Calculated properties

Formula & Space group & Method & Result \\
\hline
In₂GaSe₃ & Cm & HSE06@PBE & computed min. direct gap 0.941 eV \\
TiNbRu₂ & P4/mmm & PBEsol & bulk modulus B0 246 GPa \\